Simulation summary

- c-Hf3N4, point defect Te_{Hf}, 1 in 24: DFT-HSE06 (remark: doubtful: it includes the strain energy of another functional's geometry) substitution energy 8.75 eV
- NiTaO4 in I41md, (100)-oriented surface, 9.8 Å film: PBEsol+U magnetic moment per atom 0.17 μB/atom
- SnSi4C in Cm, neutral point defect V_{Sn} (next to 4 Si), 36-atom cell: MS2 N(E) within ~0.4 eV of EF 0.208 states/eV per atom
- Hf3Ti4C2N5 in R3m: DFT-HSE06 N(E) within ~0.4 eV of EF 0.256 states/eV per atom
- TaS2 in R-3m, point defect W_{Ta}, 1 in 8: r2SCAN+rVV10 N(E) within ~0.4 eV of EF 0.453 states/eV per atom
- SrLaAgSTe2 in Cmcm, Sb substituting for Te, 1 in 12: DFT-HSE06 computed energy gap between occupied and unoccupied states 0.000 eV
- MgCu4Bi in F-43m, point defect As_{Bi}, 1 in 4: DFT-r2SCAN substitution energy -0.19 eV
- Au3Sn2Sb in C2/c, (001) surface, 9.5 Å film: DFT-r2SCAN (remark: doubtful) N(E) within ~0.2 eV of EF 0.358 states/eV per atom
- InGaAl2P4 in P-4m2, point defect Cd_{Al} (site 3 of 3), 1 in 8: BLYP (remark: doubtful: it includes the strain energy of another functional's geometry) substitution energy 2.22 eV
- TiVC in I-42d, (110) surface, 4.8 Å film: DFT-r2SCAN avg. NN distance rNN 2.007 Å, film thickness measured between the outermost atomic centers 4.069 Å, minimum interatomic distance 1.961 Å
- HfZr4Zn3 in P4/mmm: DFT-HSE06 N(E) within ~0.4 eV of EF 0.577 states/eV per atom
- Zr6FeGa2 in P-62m: OFR2 N(E) within ~0.4 eV of EF 1.084 states/eV per atom